DFT results

Sr₃Ti₂NbO₉ (P4/mmm, tetragonal) was studied in SevenNet-l3i5 (machine-learned potential), where its c44 equals 73.71 GPa.

Mg₄TiSnO₈ (F4̄3m, cubic) was studied in GGA-PBEsol, where its c44 equals 93.59 GPa, its ν_H equals 0.291, its longitudinal sound velocity v_l (polycrystalline) equals 7.769 km s⁻¹, its v_t (polycrystal) equals 4.219 km s⁻¹ and its θ_D from elastic constants equals 632.0 K.

MnFeCo₃Ni₃ (P4̄m2, tetragonal) was studied in SevenNet-l3i5 (machine-learned potential), where its c44 equals 134.7 GPa, its ν_H equals 0.307, its longitudinal sound velocity v_l (polycrystalline) equals 5.974 km s⁻¹, its v_t (polycrystal) equals 3.154 km s⁻¹ and its θ_D from elastic constants equals 472.0 K.

Hg₆S₅Se (P3m1, trigonal) was studied in Stillinger-Weber (force field), where its c44 equals 20.90 GPa, its ν_H equals 0.341, its longitudinal sound velocity v_l (polycrystalline) equals 3.513 km s⁻¹, its v_t (polycrystal) equals 1.724 km s⁻¹ and its θ_D from elastic constants equals 195.6 K.

In the lab, TiN (Fm-3m) shows a C44 of 163 GPa (cubic), a Poisson's ratio of 0.19 (polycrystal, 298 K), a longitudinal speed of sound of 9.4 km/s (Brillouin scattering), a transverse speed of sound of 5.72 km/s (Brillouin scattering) and a Debye temperature of 636 K (B1, calorimetric, computed per mole of metal atoms, not per mole of all atoms, low-temperature specific heat). TiN was studied in r2SCAN meta-GGA, where its c44 equals 176.5 GPa, its ν_H equals 0.226, its longitudinal sound velocity v_l (polycrystalline) equals 10.21 km s⁻¹, its v_t (polycrystal) equals 6.075 km s⁻¹ and its θ_D from elastic constants equals 944.6 K.

RbLaSn₂S₆ (P4/mmm, tetragonal) was studied in SevenNet-l3i5 (machine-learned potential), where its c44 equals 16.40 GPa, its ν_H equals 0.318, its longitudinal sound velocity v_l (polycrystalline) equals 4.479 km s⁻¹, its v_t (polycrystal) equals 2.312 km s⁻¹ and its θ_D from elastic constants equals 261.7 K.

Within GGA-PBE, Heusler LiNi₂Sn (constrained to the MnNi₂Sn lattice) is found to have a c44 of 66.42 GPa, a maximum site-projected spin moment of 0.000 Bohr magnetons and a ν_H of 0.377.

Within PET-MAD-S 1.6 (machine-learned potential), Al₅GaAs₆ (P31m, trigonal) is found to have a c44 of 31.96 GPa, a ν_H of 0.257, a hardness (Vickers, empirical estimate) of 5.993 GPa, a longitudinal sound velocity v_l (polycrystalline) of 5.541 km s⁻¹, a v_t (polycrystal) of 3.171 km s⁻¹ and a θ_D from elastic constants of 369.2 K.

Co₆Cd₂CN (P4/mmm, tetragonal) was studied in SevenNet-0 (machine-learned potential), where its c44 equals 54.39 GPa, its ν_H equals 0.327, its longitudinal sound velocity v_l (polycrystalline) equals 5.346 km s⁻¹, its v_t (polycrystal) equals 2.713 km s⁻¹ and its θ_D from elastic constants equals 405.8 K.

Within GGA-PBEsol, Ge₃S₂Se (P3̄m1, trigonal) is found to have a c44 of 73.27 GPa, a ν_H of 0.203, a longitudinal sound velocity v_l (polycrystalline) of 5.245 km s⁻¹, a v_t (polycrystal) of 3.201 km s⁻¹ and a θ_D from elastic constants of 388.9 K.

Sn₂GeSeTe₂ (P3̄m1, trigonal) was studied in PET-MAD-S 1.6 (machine-learned potential), where its c44 equals 40.05 GPa, its ν_H equals 0.249, its longitudinal sound velocity v_l (polycrystalline) equals 3.543 km s⁻¹, its v_t (polycrystal) equals 2.049 km s⁻¹ and its θ_D from elastic constants equals 221.0 K.

Within PET-MAD-S 1.6 (machine-learned potential), HfW₂MoN₄ (P3̄m1, trigonal) is found to have a c44 of 252.9 GPa, a ν_H of 0.248, a longitudinal sound velocity v_l (polycrystalline) of 6.373 km s⁻¹, a v_t (polycrystal) of 3.687 km s⁻¹ and a θ_D from elastic constants of 557.7 K.